Simulation summary

When the reactant complex of the gas-phase oxidative addition Ir(EtCp) + CH3OH → IrH(CH3O)(EtCp) (triplet) is calculated with ωB97M-V//ωB97X-D3(BJ) (remark: not checked against measurements; strong spin-orbit coupling is left out), the relative enthalpy at 298 K (vs. separated reactants) is -103.5 kJ mol⁻¹.

When the reactant complex of the gas-phase protolysis AlCl3 + CH3CH(CH3)OH → Al(CH3CH(CH3)O)Cl2 + HCl (singlet) is calculated with r2SCAN-D4//ωB97X-D3(BJ) (remark: not checked against measurements), the relative enthalpy at 298 K (vs. separated reactants) is -143.4 kJ mol⁻¹.

When the reactant complex of the gas-phase insertion SiCl(CH3)3 + SiH2 → CH3Si(CH3)2SiH2Cl (singlet) is calculated with PW6B95-D3(BJ)//ωB97X-D3(BJ) (remark: not checked against measurements), the relative enthalpy at 298 K (vs. separated reactants) is -51.9 kJ mol⁻¹.

We ran PBE0-D3(BJ)//ωB97X-D3(BJ) on an intermediate in the gas-phase exchange of ligands between TiCl4 and AlH3 to give TiHCl3 and AlH2Cl (singlet, with both the old and the new bonds) (remark: not checked against measurements) and found that its relative enthalpy at 298 K (vs. separated reactants) is -80.9 kJ mol⁻¹.

When the product-side complex on the gas-phase ligand-exchange pathway from IrF6 + Al(CH3)2Cl to IrClF5 + Al(CH3)2F (quartet) is calculated with ωB97M-V//ωB97X-D3(BJ) (remark: not checked against measurements; strong spin-orbit coupling is left out), the relative enthalpy at 298 K (vs. separated reactants) is -299.9 kJ mol⁻¹.

When the product-side complex on the gas-phase ligand-exchange pathway from SnCl4 + AlH3 to SnHCl3 + AlH2Cl (singlet) is calculated with PW6B95-D3(BJ)//ωB97X-D3(BJ) (remark: not checked against measurements), the relative enthalpy at 298 K (vs. separated reactants) is -142.9 kJ mol⁻¹.

When the reactant complex (RC) for the addition reaction RuOF4 + NH3 → Ru(NH2)(OH)F4 in the gas phase (singlet) is calculated with PBE0-D3(BJ)//ωB97X-D3(BJ) (remark: not checked against measurements), the relative enthalpy at 298 K (vs. separated reactants) is -88.7 kJ mol⁻¹.

When the product complex of the gas-phase reaction HfCp2Cl2 + Si(OH)(NH2)3 → Hf(OSi(NH2)3)CpCl2 + CpH (singlet; second reactant: a molecular model of a silanol on nitride; surface modeled: silicon nitride) is calculated with PBE0-D3(BJ)//ωB97X-D3(BJ) (remark: not checked against measurements), the relative enthalpy at 298 K (vs. separated reactants) is -49.5 kJ mol⁻¹.

We ran r2SCAN-D4//ωB97X-D3(BJ) on the reactant-side complex along the gas-phase abstraction path from PtCl2(CO)2 + CH3 to PtCl(CO)2 + CH3Cl (doublet) (remark: not checked against measurements; strong spin-orbit coupling is left out) and found that its relative enthalpy at 298 K (vs. separated reactants) is -12.2 kJ mol⁻¹.

We ran r2SCAN-D4//ωB97X-D3(BJ) on the product complex of the gas-phase ligand exchange Ni(acac)2 + AlCl3 → Ni(acac)Cl + Al(acac)Cl2 (triplet; acac: acetylacetonate) (remark: not checked against measurements; a ground state's spin is unsure) and found that its relative enthalpy at 298 K (vs. separated reactants) is -190.6 kJ mol⁻¹.

We ran PW6B95-D3(BJ)//ωB97X-D3(BJ) on the product-side complex on the gas-phase ligand-exchange pathway from RhF6 + SiH2Cl2 to RhClF5 + SiH2ClF (quartet) (remark: not checked against measurements) and found that its relative enthalpy at 298 K (vs. separated reactants) is -173.9 kJ mol⁻¹.

When the reactant complex of the gas-phase protolysis InF3 + N2H4 → In(NH2NH)F2 + HF (singlet) is calculated with ωB97M-V//ωB97X-D3(BJ) (remark: not checked against measurements), the relative enthalpy at 298 K (vs. separated reactants) is -145.9 kJ mol⁻¹.